Simulation summary

Hf3ZrCo4Zn4 (space group Cm, #8) by PBEsol → ΔEf -0.40 eV/atom